First-principles data

At the r²SCAN level, CrGe2 (Pnma, No. 62) shows a ⟨V_Bader⟩(Cr) of 11.6 Å3 and a ⟨V_Bader⟩(Ge) of 17.5 Å3.

At the r²SCAN level, OsTb3 (Pnma, No. 62) shows a ⟨V_Bader⟩(Tb) of 23.4 Å3 and a ⟨V_Bader⟩(Os) of 36.3 Å3.

According to r²SCAN, AuCu3-type Ge3U has a ⟨V_Bader⟩(U) of 19.6 Å3 and a ⟨V_Bader⟩(Ge) of 18.8 Å3.

At the r²SCAN level, CoIn8Li2 (P4/mmm, No. 123) shows a ⟨V_Bader⟩(Li) of 4.1 Å3, a ⟨V_Bader⟩(Co) of 15.9 Å3 and a ⟨V_Bader⟩(In) of 26.9 Å3.

At the r²SCAN level, CuLaMnSe3 (P21/m, No. 11) shows a ⟨V_Bader⟩(La) of 21.8 Å3, a ⟨V_Bader⟩(Cu) of 13.0 Å3, a ⟨V_Bader⟩(Mn) of 12.6 Å3 and a ⟨V_Bader⟩(Se) of 29.7 Å3.

According to r2SCAN+rVV10, Ba2GeSe5 (P21/c, No. 14) has a ⟨V_Bader⟩(Ba) of 27.1 Å3, a ⟨V_Bader⟩(Ge) of 15.4 Å3 and a ⟨V_Bader⟩(Se) of 33.1 Å3.

According to r²SCAN, CGaTaV (P63mc, No. 186) has a ⟨V_Bader⟩(Ta) of 13.6 Å3, a ⟨V_Bader⟩(V) of 9.6 Å3, a ⟨V_Bader⟩(Ga) of 18.2 Å3 and a ⟨V_Bader⟩(C) of 10.8 Å3.

According to r2SCAN+rVV10, RhSeTe2Y4 (P2/m, No. 10) has a ⟨V_Bader⟩(Y) of 16.4 Å3, a ⟨V_Bader⟩(Rh) of 34.4 Å3, a ⟨V_Bader⟩(Te) of 40.3 Å3 and a ⟨V_Bader⟩(Se) of 32.2 Å3.

According to r²SCAN, Pd2Au5Al (Pbam) has a ⟨V_Bader⟩(Pd) of 17.1 Å3, a ⟨V_Bader⟩(Au) of 18.1 Å3 and a ⟨V_Bader⟩(Al) of 7.0 Å3.

According to r2SCAN+rVV10, C13H11Cl2N (P-1, No. 2) has a ⟨V_Bader⟩(C) of 9.2 Å3, a ⟨V_Bader⟩(H) of 6.5 Å3, a ⟨V_Bader⟩(N) of 16.2 Å3 and a ⟨V_Bader⟩(Cl) of 28.9 Å3.

At the r2SCAN+U level, AsClO2V (P21/m, No. 11) shows a ⟨V_Bader⟩(V) of 11.1 Å3, a ⟨V_Bader⟩(As) of 15.3 Å3, a ⟨V_Bader⟩(O) of 12.6 Å3 and a ⟨V_Bader⟩(Cl) of 25.3 Å3.

According to r²SCAN, Au6Sc5Y (Immm, No. 71) has a ⟨V_Bader⟩(Y) of 15.0 Å3, a ⟨V_Bader⟩(Sc) of 11.1 Å3 and a ⟨V_Bader⟩(Au) of 28.2 Å3.